Compound	Space group	Case	Theory	Remark	Result
MgZn7Se8	F-43m	Ti on Mg's site, an ordered alloy, in the growth that favours it most, with chemical potentials relative to the elements of -0.95 eV for Ti and -1.26 eV for Mg	r2SCAN with HSE06 band edges	not checked against measurements	formation energy with Fermi level at valence band top (charge +2) -1.45 eV; formation energy with Fermi level at valence band top (charge +1) -0.65 eV; formation energy with Fermi level at valence band top (charge 0) 0.99 eV; formation energy with Fermi level in mid gap 0.59 eV
zinc-blende gallium antimonide	-	manganese substitutional on gallium, best-case growth conditions for incorporation, μ_Mn = -0.38 eV and μ_Ga = -0.19 eV with the elemental standard states as zero	r2SCAN+rVV10 with HSE06 band edges	an unsure finite-size correction; the defect may not keep this charge in a larger cell; not checked against measurements	formation energy with Fermi level at valence band top (charge -2) 2.92 eV
molybdenite (molybdenum disulphide)	P6₃/mmc	nickel substitutional on molybdenum, best-case growth conditions for incorporation, μ_Ni = -0.71 eV and μ_Mo = -2.27 eV with the elemental standard states as zero	r2SCAN+rVV10 with HSE06 band edges	not checked against measurements	formation energy with Fermi level at valence band top (charge +1) 3.09 eV; formation energy with Fermi level at valence band top (charge 0) 3.14 eV
HfO2	Pca21	interstitial W, in the growth that favours it most, with chemical potentials relative to the elements of 0 eV for W	r2SCAN with HSE06 band edges	a lower state may be missing; not checked against measurements	formation energy with Fermi level at valence band top (charge +3) -2.40 eV; formation energy with Fermi level at valence band top (charge +2) 0.41 eV; formation energy with Fermi level at valence band top (charge +1) 4.07 eV; formation energy with Fermi level at valence band top (charge 0) 8.35 eV; formation energy with Fermi level in mid gap 6.49 eV
B1 magnesia	-	chromium interstitial defect, optimal growth conditions for doping, Cr at 0 eV on a chemical-potential scale where the pure element is 0	r2SCAN with HSE06 band edges	a lower state may be missing; not checked against measurements	formation energy with Fermi level at valence band top (charge +2) 1.88 eV; formation energy with Fermi level at valence band top (charge +1) 5.62 eV; formation energy with Fermi level at valence band top (charge 0) 11.37 eV; formation energy with Fermi level at valence band top (charge -1) 18.25 eV; formation energy with Fermi level in mid gap 8.42 eV
indium gallium zinc oxide	R3m	scandium substitutional on gallium, best-case growth conditions for incorporation, μ_Sc = -8.01 eV and μ_Ga = -3.76 eV with the elemental standard states as zero	r2SCAN with HSE06 band edges	not checked against measurements	formation energy with Fermi level at valence band top (charge 0) 0.37 eV; formation energy with Fermi level in mid gap 0.37 eV
beta-gallium(III) oxide	C2/m	yttrium substitutional on gallium, 4i site, CN = 6 (O), d_avg = 2.00 Å, optimal growth limit for incorporation, with μ_Y − μ_Y(elemental) = -5.07 eV and μ_Ga − μ_Ga(elemental) = -0.17 eV	r2SCAN with HSE06 band edges	not checked against measurements	formation energy with Fermi level at valence band top (charge 0) 1.39 eV; formation energy with Fermi level in mid gap 1.39 eV
wurtzite ZnO	P63mc	Er on Zn's site, with chemical potentials relative to the elements of 0 eV for Er and 0 eV for Zn	r2SCAN with HSE06 band edges + a hydrogenic model with r2SCAN's band mass	the guest's 4f shell is frozen; not checked against measurements	formation energy with Fermi level at valence band top (charge 0) -3.67 eV
3C-silicon carbide	F4̄3m	ruthenium interstitial defect, optimal growth conditions for doping, Ru at -0.73 eV on a chemical-potential scale where the pure element is 0	r2SCAN with HSE06 band edges	a lower state may be missing; not checked against measurements	formation energy with Fermi level at valence band top (charge +2) 4.78 eV; formation energy with Fermi level at valence band top (charge +1) 6.77 eV; formation energy with Fermi level in mid gap 7.01 eV
ScAl7N8	Cm	interstitial Cl, an ordered alloy, in the growth that favours it most, with chemical potentials relative to the elements of -2.15 eV for Cl	r2SCAN with HSE06 band edges	a lower state may be missing; not converged with the cell's size; the host itself is unstable; the chemical potentials are unsure; not checked against measurements	formation energy with Fermi level at valence band top (charge +1) 5.43 eV; formation energy with Fermi level at valence band top (charge 0) 7.70 eV; formation energy with Fermi level at valence band top (charge -1) 10.76 eV; formation energy with Fermi level in mid gap 7.70 eV
ordered In₀.₁₂₅Al₀.₈₇₅N	Cm	magnesium interstitial defect, ordered alloy, μ(Mg) = -1.4 eV vs. the pure element	r2SCAN with HSE06 band edges	a lower state may be missing; not checked against measurements	formation energy with Fermi level at valence band top (charge +2) -0.66 eV; formation energy with Fermi level in mid gap 3.87 eV
α-aluminium fluoride	R3̄c	copper interstitial defect, optimal growth conditions for doping, Cu at 0 eV on a chemical-potential scale where the pure element is 0	r2SCAN with HSE06 band edges	a lower state may be missing; an unsure finite-size correction; not checked against measurements	formation energy with Fermi level at valence band top (charge +3) -5.53 eV; formation energy with Fermi level at valence band top (charge +2) -5.84 eV